compound & space group & case & functional & remark & ideally brittle (Griffith) mode I toughness, minimised over crack front orientation [MPa m^0.5] & maximum Griffith mode-I fracture toughness over crack-front directions [MPa m^0.5] \\
\hline
Bi & R-3m & decohesion between adjacent (11-20) planes, A7-type structure & DFT-r2SCAN & this method missed its lab check; may depend on the slab's thickness; leaves out plastic flow and lattice trapping & 0.177 & 0.223 \\
NTa & P-62m & decohesion between adjacent (10-11) planes, ε polymorph & DFT-r2SCAN & this method missed its lab check; r2SCAN probably overstates the clean faces' magnetism; leaves out plastic flow and lattice trapping & 1.67 & 1.71 \\